* reaction SiH3N(CH3)2* → SiH2N(CH3)2* + H* on Si-terminated tetragonal MoSi2(112) precovered with 3.6 (Cp) per nm², surface cell area 1.65 nm²: rev-vdW-DF2 (remark: this method missed its lab check on clean surfaces' barriers; the layer rearranges into a higher form than its reference, and a lower one may exist; the search may have missed a lower arrangement of the layer) forward barrier Ea,fwd, referenced to the adsorbed reactant 1.11 eV, energy of the activated complex relative to the reactant in the gas phase 0.73 eV